Computed values

| Crystal | Symmetry | System | Functional | Remark | Result |
|---|---|---|---|---|---|
| Pb2FeNbO6 | Fm-3m | - | DFT (PBEsol) | not the ground state | density of states within about 0.4 eV of the Fermi energy 0.190 states/eV per atom; highest Gamma-point phonon wavenumber of the calculated cell 764.6 cm^-1 |
| Cu2PbSeTe2 | Cmc21 | - | BEEF-vdW | - | density of states within about 0.4 eV of the Fermi energy 0.663 states/eV per atom |
| Au3Sn6BiSb2 | C2/m | +1.5% uniaxial strain along [001] | HISS | - | density of states within about 0.4 eV of the Fermi energy 0.378 states/eV per atom; strain energy 0.857 meV atom⁻¹; longitudinal stress in uniaxial tension (+) or compression (−) 0.525 GPa |
| WCoNiSi3 | Pmm2 | - | rVV10 | - | density of states within about 0.4 eV of the Fermi energy 0.599 states/eV per atom |
| Ta2NbMo3 | P4/mmm | - | HSEsol | - | density of states within about 0.4 eV of the Fermi energy 0.587 states/eV per atom |
| RbK3In4Pb2Sn2 | I4mm | - | r2SCAN+rVV10 | doubtful | density of states within about 0.4 eV of the Fermi energy 0.215 states/eV per atom |
| T′-type La3Ni2O6 | - | - | DFT (PBEsol) | - | density of states within about 0.4 eV of the Fermi energy 0.481 states/eV per atom |
| HfTaNbC3 | P-3m1 | - | MS-B86bl | - | density of states within about 0.4 eV of the Fermi energy 0.295 states/eV per atom |
| Ni3RhSi8 | Pm-3m | - | DFT (r2SCAN) | - | density of states within about 0.4 eV of the Fermi energy 0.171 states/eV per atom; highest Gamma-point phonon wavenumber of the calculated cell 446.5 cm^-1 |
| Sr4AgAu3Bi4 | Cm | - | DFT (PBEsol) | - | density of states within about 0.4 eV of the Fermi energy 0.106 states/eV per atom; enthalpy of mixing ΔH_mix from the P63mc end members SrAuBi and SrAgBi 0.797 meV atom⁻¹ |
| TaSb2 | P-1 | - | SOGGA | - | density of states within about 0.4 eV of the Fermi energy 0.211 states/eV per atom |
| La5Cu | P4/mmm | - | BEEF-vdW | - | density of states within about 0.4 eV of the Fermi energy 1.597 states/eV per atom |
| SnGe5SiC | Pm | - | DFT (r2SCAN) | - | density of states within about 0.4 eV of the Fermi energy 0.074 states/eV per atom |
| ZrSnSe4 | P-1 | - | vdW-DF2 | - | density of states within about 0.4 eV of the Fermi energy 0.490 states/eV per atom |
| Ta10PdPt | C2/m | - | hybrid DFT (HSE06) | - | density of states within about 0.4 eV of the Fermi energy 0.669 states/eV per atom; highest Gamma-point phonon wavenumber of the calculated cell 185.5 cm^-1 |
| Y6InBiC2 | Fm-3m | - | DFT (LDA) | - | density of states within about 0.4 eV of the Fermi energy 0.408 states/eV per atom |